According to HSE06@PBE, the (100) surface of Al₅P₄As (space group I4̄, No. 82) (4.4 Å film) has a calculated band gap of 0.66 eV.

At the TPSS level, Ga3Al5N8 (space group P3m1) shows a calculated widest gap near the Fermi level of 2.757 eV and a calculated gap between filled and empty levels of 2.757 eV.

At the DFT (PBEsol) level, LuThAl₆ (space group P6̄m2, No. 187) shows a density of states within about 0.4 eV of the Fermi level of 0.338 states/eV per atom, a shear modulus (Hill average) of 47.80 GPa, a Young's modulus (Hill average) of 120.8 GPa, a highest zone-centre vibration of the computed cell of 328.4 cm⁻¹, a Poisson's ratio (Hill average) of 0.264 and a longitudinal speed of sound in a polycrystal of 4.979 km/s.

At the DFT (PBE) level, In₂BAlSb₄ (space group P1, No. 1) shows a density of states within about 0.4 eV of the Fermi level of 0.099 states/eV per atom.

According to DFT (PBE), zinc on a lattice site (site 1 of 2) in germanium (space group P6₃/mmc, No. 194) (1 in 36) has a density of states within about 0.4 eV of the Fermi level of 0.466 states/eV per atom.

At the HSE06@PBE level, the (110) surface of chalcopyrite MgSnP₂ (6.3 Å film) shows an electron affinity of 4.52 eV.

According to DFT (PBE), a neutral silicon vacancy in GeSiO₄ (space group C222₁, No. 20) (24-atom cell) has a mean outward shift of the defect site's first shell of neighbours of -0.242 Å and a largest shift of a host atom of 0.542 Å.

According to DFT (LDA), a sheet of GeBrI (space group P3m1) (1 layer) has a cleavage energy of 0.16 J/m2.

At the DFT (PBEsol) level, the (110) surface of chromium tetraboride (space group Immm, No. 71) (4.9 Å film) (remark: doubtful) shows a work function of 5.27 eV.

According to DFT (LDA), the (110) surface of TiCoCuAl (space group Pmm2, No. 25) (6.5 Å film) has a density of states within about 0.2 eV of the Fermi level of 0.958 states/eV per atom.

At the optB88-vdW level, a two-dimensional crystal of WMoSe₄ (space group Pmmn, No. 59) (2 layers) shows an ionization energy of 5.19 eV.

At the PBEsol+D3 level, a two-dimensional crystal of magnesium indium selenide (space group R3̄m, No. 166) (2 layers) shows a mean electron effective mass of 0.11 m_e.

According to DFT (PBEsol), AuMn (space group Pm3̄m, No. 221) has a density of states within about 0.4 eV of the Fermi level of 0.579 states/eV per atom and a largest spin moment on one atom of 3.778 μB. As measured, AuMn (phase not stated) has an ordered moment of 4.6 μB (for Mn, neutron diffraction).

According to DFT (PBE), the (100) surface of CaNi₂Si₂ (space group I4/mmm, No. 139) (4.0 Å film) has a mean distance to the nearest neighbour of 2.380 Å, a distance between the film's outermost nuclei of 2.268 Å and a shortest distance between two atoms of 2.274 Å.

According to DFT (r2SCAN), Cd₄S₃O (space group Pm3̄m, No. 221) has a volume of 18.6 Å³/atom.

According to AM05, the (100) surface of La₃Sc (space group Imm2, No. 44) (3.6 Å film) (remark: doubtful: it includes the strain energy of another functional's geometry) has a surface energy of 1.12 J/m2.

According to hybrid DFT (HSE06), the (100) surface of potassium hydrosulfide (space group P2₁/m, No. 11) (8.4 Å film) has an ionization energy of 5.16 eV.

According to DFT (PBE), the (010) surface of ZnBi (space group Pbca, No. 61) (4.1 Å film) has a surface energy of 0.19 J/m2.

At the DFT (r2SCAN) level, bismuth telluride (space group R3̄m, No. 166) shows a calculated band gap of 0.47 eV. In experiments on it, the band gap is 0.13 eV (tetradymite-type, 300 K).

At the DFT (PBEsol) level, aluminum at the cadmium position (site 1 of 3) in Cd₃ZnSe₄ (space group P3m1, No. 156) (16.7% Al) shows a lattice constant a of 4.227 Å, a lattice constant c of 13.68 Å, a mean distance from the doped site to its 4 nearest neighbours of 2.498 Å and a change in volume per atom of -1.135 %.

According to DFT (PBEsol), In₃AlN₄ (space group P3m1, No. 156) has a volume of 14.1 Å³/atom.

At the DFT (PBEsol) level, tantalum at the molybdenum position in TiMo₃ (space group Pm3̄n, No. 223) (1 in 24) shows a lattice constant a of 4.993 Å, a mean distance from the doped site to its 14 nearest neighbours of 2.912 Å and a change in volume per atom of 0.551 %.

According to PET-OMAD-S (machine-learned potential), Sb₄Se₅S (space group Cm, No. 8) (remark: doubtful: it includes the strain energy of another functional's geometry) has an energy of mixing from Sb2S3 and Sb2Se3 in the R-3m structure of 5.456 meV/atom.

According to DFT (PBEsol), the (112̄0) surface of HgCd (space group R3̄m, No. 166) (10.6 Å film) has a density of states within about 0.2 eV of the Fermi level of 0.377 states/eV per atom.